Computed values

With r2SCAN + transition-state theory with r2SCAN vibrations, we obtain for Al3Hf in I4/mmm, tetragonal (0.2 at% Hf above stoichiometry, D0_22 (tI8) polymorph) (remark: this method missed its lab check on diffusion in compounds; a lower path may exist) a Arrhenius activation energy at 300 °C of the net-transport (not tracer) diffusivity of whole formula units (along c) of 3.37 eV, a log10 of the net-transport (not tracer) diffusivity of whole formula units in cm²/s at 100 °C (along c) of -47.8, a log10 of the net-transport (not tracer) diffusivity of whole formula units in cm²/s at 300 °C (along c) of -32.0, a log10 of the net-transport (not tracer) diffusivity of whole formula units in cm²/s at 400 °C (along c) of -27.6, a prefactor of the net-transport (not tracer) diffusivity of whole formula units (along c) of 0.005 cm²/s and an activation volume of the net-transport (not tracer) diffusivity of whole formula units (along c) of 0.78 atomic volumes.